We ran rev-vdW-DF2//r2SCAN+rVV10 on the removal of one surface atom as GaF3(g) on fluorinated (010) face of β-phase Ga2O3 in a rearranged configuration with both terminal and bridging F atoms, after adsorbing 1.5 molecules of HF per square nanometer (1.37 nm² surface cell) (remark: not checked against measurements; a rebuilt layer, which a real surface needn't reach; an upper bound) and found that its removal energy (at the easiest site found, with any ligands taken from the surface) is 3.27 eV.